First-principles data

DFT (r2SCAN) predicts that an aluminum monovacancy (VAl) in Al3Ir (space group P6_3/mmc) (Al 2b site) (remark: the lattice has imaginary phonons in one or more functionals) has a relaxation volume V_rel calculated with a supercell of 192 lattice sites of -4.7 Å^3 and a shortest vacancy–Ir distance of 2.54 Å. DFT (r2SCAN) predicts that C trapped at a vacancy of Al in CuAl2 (copper dialuminide) (space group I4/mcm) (C at a site neighboring 4 Al) (remark: rough, from a coarse k-mesh) has a relaxation volume of 3.9 Å^3.